Simulation summary

| Crystal | System | Functional | Remark | Result |
|---|---|---|---|---|
| boron–iron neutral-atom pair in isolation | head-on approach along the lowest potential curve found, at the stated c.m. energy | scalar-relativistic MP2 | not checked against measurements | minimum approach distance at an energy of 30 eV 0.872 angstrom; minimum approach distance at an energy of 100 eV 0.675 angstrom; minimum approach distance at an energy of 300 eV 0.4954 angstrom; minimum approach distance at an energy of 1000 eV 0.3126 angstrom; minimum approach distance at an energy of 3000 eV 0.1918 angstrom |
| an isolated pair of neutral Te and Ir atoms | lowest electronic state found, head-on collision, by centre-of-mass energy | scalar-relativistic Hartree-Fock | not checked against measurements | minimum approach distance at an energy of 300 eV 1.019 angstrom; minimum approach distance at an energy of 1000 eV 0.763 angstrom; minimum approach distance at an energy of 3000 eV 0.561 angstrom |
| iodine–thallium neutral-atom pair in isolation | head-on approach along the lowest potential curve found, at the stated c.m. energy | scalar-relativistic MP2 | not checked against measurements | minimum approach distance at an energy of 300 eV 1.051 angstrom; minimum approach distance at an energy of 1000 eV 0.787 angstrom; minimum approach distance at an energy of 3000 eV 0.577 angstrom |
| molybdenum–rhodium neutral-atom pair in isolation | head-on approach along the lowest potential curve found, at the stated c.m. energy | scalar-relativistic PBE0 | not checked against measurements | minimum approach distance at an energy of 1000 eV 0.683 angstrom; minimum approach distance at an energy of 3000 eV 0.4842 angstrom |
| magnesium–tin neutral-atom pair in isolation | head-on approach along the lowest potential curve found, at the stated c.m. energy | scalar-relativistic ωB97M-V | not checked against measurements | minimum approach distance at an energy of 1000 eV 0.523 angstrom; minimum approach distance at an energy of 3000 eV 0.3523 angstrom |
| an isolated pair of neutral Na and Ge atoms | lowest electronic state found, head-on collision, by centre-of-mass energy | scalar-relativistic MP2 | not checked against measurements | minimum approach distance at an energy of 1000 eV 0.4436 angstrom; minimum approach distance at an energy of 3000 eV 0.2922 angstrom |
| chromium–osmium neutral-atom pair in isolation | head-on approach along the lowest potential curve found, at the stated c.m. energy | scalar-relativistic Hartree-Fock | not checked against measurements; lacks spin-orbit coupling, which matters here | minimum approach distance at an energy of 3 eV 1.964 angstrom; minimum approach distance at an energy of 10 eV 1.598 angstrom; minimum approach distance at an energy of 30 eV 1.315 angstrom; minimum approach distance at an energy of 100 eV 1.061 angstrom |
| an isolated pair of neutral Cl and Cs atoms | lowest electronic state found, head-on collision, by centre-of-mass energy | scalar-relativistic MP2 | not checked against measurements | minimum approach distance at an energy of 1 eV 2.036 angstrom; minimum approach distance at an energy of 3 eV 1.948 angstrom; minimum approach distance at an energy of 10 eV 1.750 angstrom; minimum approach distance at an energy of 30 eV 1.476 angstrom; minimum approach distance at an energy of 100 eV 1.161 angstrom; minimum approach distance at an energy of 300 eV 0.862 angstrom |
| bromine–hafnium neutral-atom pair in isolation | head-on approach along the lowest potential curve found, at the stated c.m. energy | scalar-relativistic Hartree-Fock | not checked against measurements | minimum approach distance at an energy of 300 eV 0.916 angstrom; minimum approach distance at an energy of 1000 eV 0.675 angstrom; minimum approach distance at an energy of 3000 eV 0.499 angstrom |
| an isolated pair of neutral Al and Bi atoms | lowest electronic state found, head-on collision, by centre-of-mass energy | scalar-relativistic r2SCAN | not checked against measurements | minimum approach distance at an energy of 300 eV 0.830 angstrom; minimum approach distance at an energy of 1000 eV 0.584 angstrom; minimum approach distance at an energy of 3000 eV 0.4043 angstrom |
| lithium–cobalt neutral-atom pair in isolation | head-on approach along the lowest potential curve found, at the stated c.m. energy | scalar-relativistic CCSD(T) | not checked against measurements | minimum approach distance at an energy of 1000 eV 0.2599 angstrom; minimum approach distance at an energy of 3000 eV 0.1512 angstrom |
| sodium–gold neutral-atom pair in isolation | head-on approach along the lowest potential curve found, at the stated c.m. energy | scalar-relativistic LDA | not checked against measurements | minimum approach distance at an energy of 1 eV 1.780 angstrom; minimum approach distance at an energy of 3 eV 1.686 angstrom; minimum approach distance at an energy of 10 eV 1.499 angstrom; minimum approach distance at an energy of 30 eV 1.275 angstrom; minimum approach distance at an energy of 100 eV 1.008 angstrom; minimum approach distance at an energy of 300 eV 0.769 angstrom |